DFT results

crystal & case & method & remark & minimum H(molecule)–Ti(surface) distance [Å] & z(Ru, precursor) − z(top heavy atom, undisturbed layer) [Å] & net Bader charge on the adsorbed molecule [e] \\
\hline
clean (100)-oriented TiN surface & bis(ethylcyclopentadienyl)ruthenium adsorbed on a full inhibitor layer of pyrrole (bound by pyrrole → C4H4N* + ½ H2; 3.9 per nm²), less one molecule per cell,, slab cell with a surface area of 1.78 nm² & r2SCAN+rVV10 & the adsorbed precursor has a lower state, perhaps behind a barrier; the inhibitors move aside, over an unknown barrier & 2.58 & 0.7 & 0.00 \\